We ran HSE on a (1 1 0) slab of ordered FeSe1.5S0.5 in Pm (terminated by SeS over 2 Fe, from the bulk band edges) and found that its electron affinity is 3.8 eV.
We ran HSE on a (2 0 -1) slab of K2Y4Cu4Se9 in C2/m (terminated by K over a half-occupied layer of Se, Se, Cu and YCu, from the bulk band edges) and found that its electron affinity is 2.0 eV.
When the (100) surface of elpasolite Cs2NaBiF6 in Fm-3m (ending in Cs2F2 over NaBiF4, from the bulk band edges) is calculated with r²SCAN, the electron affinity is -0.1 eV.
We ran HSE on a (1 1 0) slab of Cu2In2Se3S in C2 (terminated by S over In, from the bulk band edges) and found that its electron affinity is 5.0 eV.
We ran HSE on a (10-11) slab of Ba3Sc2WO9 in P-3m1 (terminated by BaO over ScO2, from the bulk band edges) and found that its electron affinity is 2.3 eV.
When a (10-12) slab of CuScS2 in P3m1 (terminated by S over Cu, from the bulk band edges) is calculated with HSE, the electron affinity is 3.7 eV.
When a (0 0 1) slab of open-framework silicon (Si24) (terminated by Si over Si and Si, from the bulk band edges) is calculated with HSE, the electron affinity is 3.9 eV. Measurements on Si (diamond, Fd-3m) find an electron affinity of 4 eV (300 K).
We ran r2SCAN+U on the (111) surface of Mg5NiO6 in C2/m (ending in Mg2O2 over MgNiO2, from the bulk band edges) and found that its electron affinity is 0.9 eV.
When a (1 1 0) slab of Zn2Sn2As3P in C2 (terminated by a half-occupied layer of As over Zn, from the bulk band edges) is calculated with HSE, the electron affinity is 3.9 eV.
We ran HSE on the (010) surface of AgVP2S6 in P2/c (ending in Ag over 2 S, from the bulk band edges) and found that its electron affinity is 4.6 eV.
When a (0 1 0) slab of Ag2GeTeS2 in Imm2 (terminated by Ag over S, from the bulk band edges) is calculated with HSE, the electron affinity is 4.6 eV.
When a (0 0 1) slab of CaMoO4 (calcium molybdate) in C2/m (terminated by O over Mo, from the bulk band edges) is calculated with HSE, the electron affinity is 3.5 eV.
We ran HSE on a (0 0 1) slab of SrYAgSe3 in Cmcm (terminated by a half-occupied layer of SrAgSe over Se, from the bulk band edges) and found that its electron affinity is 3.0 eV.
We ran HSE on a (1 0 1) slab of chalcopyrite Ga0.5Al0.5P (terminated by a half-occupied layer of P over Ga, P and Al, from the bulk band edges) and found that its electron affinity is 3.1 eV.
We ran r2SCAN+rVV10 on the (110) surface of chalcopyrite CuGaTe2 in I-42d (ending in CuGaTe2 over CuGaTe2, from the bulk band edges) and found that its electron affinity is 4.0 eV.
We ran r²SCAN on the (100) surface of PtAuF6 in P-1 (ending in half a plane of AuF2 over F, from the bulk band edges) and found that its electron affinity is 7.3 eV.
We ran r²SCAN on a (10-12) slab of CaMg2N2 (calcium magnesium nitride) in P-3m1 (terminated by N over Mg, from the bulk band edges) and found that its electron affinity is 1.2 eV.
We ran HSE on a (10-10) slab of hexagonal potassium silicofluoride (terminated by a half-occupied layer of K over F, from the bulk band edges) and found that its electron affinity is -1.1 eV.
We ran r²SCAN on a (0 0 1) slab of monoclinic barium orthotitanate (terminated by Ba over O, from the bulk band edges) and found that its electron affinity is -0.4 eV.
We ran r²SCAN on a (11-22) slab of Ca6FeN5 in P63/mcm (terminated by N (out of Ca2N) over N, a half-occupied layer of Fe, Ca, 2 Ca, 2 Ca (out of Ca2N) and N, from the bulk band edges) and found that its electron affinity is 2.3 eV.
When the (010) surface of FeVO4·H2O in P-1 (ending in H (out of OH) over O, H, O (out of OH) and Fe, from the bulk band edges) is calculated with r2SCAN+U, the electron affinity is 4.3 eV.
We ran HSE on the (100) surface of kyanite-type Al2GeO5 in P-1 (ending in O (out of AlO2) over AlO (out of AlO2) and O, from the bulk band edges) and found that its electron affinity is 3.3 eV.
We ran HSE on the (100) surface of TiO(SO4) in Pnma (ending in O over S, from the bulk band edges) and found that its electron affinity is 6.0 eV.
We ran r²SCAN on a (11-20) slab of beta-tellurium trioxide (terminated by 2 O over O, from the bulk band edges) and found that its electron affinity is 8.4 eV.